First-principles data

* BaSrZn2O2Se2 [P3m1]: r2SCAN (remark: signs depend on the cell's orientation) piezoelectric stress coefficient e15 -0.36 C m⁻², piezoelectric stress coefficient e22 0.00 C m⁻², piezoelectric stress coefficient e31 -0.25 C m⁻², piezoelectric stress coefficient e33 0.07 C m⁻²
* O8 Si1 Zr3 [I4̄2m, tetragonal]: r2SCAN (remark: signs depend on the cell's orientation) piezoelectric stress coefficient e14 2.79 C m⁻², piezoelectric stress coefficient e36 1.23 C m⁻²
* Mg2 N4 Sr1 W1 [Pmn2₁, orthorhombic]: r2SCAN (remark: signs depend on the cell's orientation) piezoelectric stress coefficient e15 0.11 C m⁻², piezoelectric stress coefficient e24 0.55 C m⁻², piezoelectric stress coefficient e31 0.39 C m⁻², piezoelectric stress coefficient e32 0.23 C m⁻², piezoelectric stress coefficient e33 -0.78 C m⁻²
* Cr1 Ga1 O6 Sb1 [P4₂nm, tetragonal]: r²SCAN+U and HSE06 (remark: signs depend on the cell's orientation) piezoelectric stress coefficient e15 0.21 C m⁻², piezoelectric stress coefficient e31 0.06 C m⁻², piezoelectric stress coefficient e33 -0.05 C m⁻²
* MgHgSe2 [I-42d]: r²SCAN+rVV10 and r²SCAN (remark: signs depend on the cell's orientation) piezoelectric stress coefficient e14 0.28 C m⁻², piezoelectric stress coefficient e36 0.29 C m⁻²
* As1 In4 P3 [P4̄3m, cubic]: r²SCAN+rVV10 and r²SCAN (remark: signs depend on the cell's orientation) piezoelectric stress coefficient e14 -0.01 C m⁻²
* SrAg2SiSeS3 [P1]: r2SCAN (remark: signs depend on the cell's orientation) piezoelectric stress coefficient e21 0.11 C m⁻², piezoelectric stress coefficient e22 -0.08 C m⁻², piezoelectric stress coefficient e23 -0.16 C m⁻², piezoelectric stress coefficient e24 -0.13 C m⁻², piezoelectric stress coefficient e25 0.07 C m⁻², piezoelectric stress coefficient e26 -0.06 C m⁻²
* Al1 Cu1 Mg2 Se4 [I4̄2m, tetragonal]: r2SCAN (remark: signs depend on the cell's orientation) piezoelectric stress coefficient e14 -0.21 C m⁻², piezoelectric stress coefficient e36 -0.11 C m⁻²